Computed values

| crystal | symmetry | system | functional | remark | result | measured |
|---|---|---|---|---|---|---|
| CaF2-type CoSi₂ | - | aluminum on the cobalt site (Al_Co), substitution level 1/8 | PET-OMat-S (machine-learned potential) | - | substitution energy 2.57 eV | - |
| α-LiAlO₂ (112̄0) surface | - | d_slab = 5.6 Å | PBEsol | - | surface energy 2.10 J/m² | - |
| WHfS₂Te₂ | P6̄m2 | bismuth on the tellurium site (Bi_Te), substitution level 1/8 | r²SCAN+rVV10 | doubtful: it includes the strain energy of another functional's geometry | substitution energy 0.28 eV | - |
| In2SnSiO7 | Cm | (010) surface, 8.9 Å film | PBEsol | - | electron affinity 4.93 eV | - |
| ZrTiSn₂S₈ | - | two-dimensional structure | r²SCAN | - | mean distance to the nearest neighbour 2.501 Å; height between the outermost atoms 2.946 Å; lattice constant a 7.217 Å; lattice constant b 12.69 Å; mean distance from Zr to its 6 nearest neighbours 2.574 Å; mean distance from Ti to its 6 nearest neighbours 2.472 Å | - |
| Sc₂PCl₃ | P4/mmm | - | PBE | - | density of states within about 0.4 eV of the Fermi level 0.296 states/eV per atom | - |
| ordered Mg₀.₅Zn₀.₅O | R3̄m | neutral oxygen vacancy (V_O), 28-atom supercell under -3% (0001) biaxial strain ({111} of the parent cubic lattice), pure-element chemical potentials | SevenNet-l3i5 (machine-learned potential) | - | formation energy 5.01 eV | - |
| WIrO₄ (001) surface | P2₁/c | d_slab = 10.4 Å | PBEsol | - | mean distance to the nearest neighbour 1.895 Å; distance between the film's outermost nuclei 9.042 Å; shortest distance between two atoms 1.816 Å | - |
| cubic Laves phase SrRh₂ | - | neutral carbon in an interstitial position (Cᵢ), 24 atoms/cell | r²SCAN | - | largest shift of a host atom 0.212 Å | - |
| AgNO₂ | Imm2 | - | HSE06@PBE | - | computed widest gap near the Fermi level 2.701 eV; computed gap between filled and empty levels 2.701 eV | - |
| Sc₂Ge₂S₅ | - | two-dimensional structure | PBE | - | electron affinity 5.01 eV | - |
| BaNi₂P₂ (101) surface | I4/mmm | d_slab = 3.8 Å | PBE | doubtful | density of states within about 0.2 eV of the Fermi level 0.382 states/eV per atom | - |
| Sr2MnO4 | I4/mmm | (001) surface, 18.8 Å film | AM05 | not the ground state; doubtful: it includes the strain energy of another functional's geometry | surface energy 0.61 J/m² | - |
| chalcopyrite ZnGeP2 | I-42d | neutral P vacancy, 32-atom cell, from the pure elements | PET-OMat-S (machine-learned potential) | - | formation energy 1.86 eV | - |
| TiWO₅ | Pmn2₁ | - | PBE | - | volume 13.5 Å³ per atom | - |
| CuI | P3m1 | - | GLLB-SC | - | hole mass (harmonic mean over directions) 0.571 m_e | CuI (γ, F-43m): hole mass 1.4 m_e |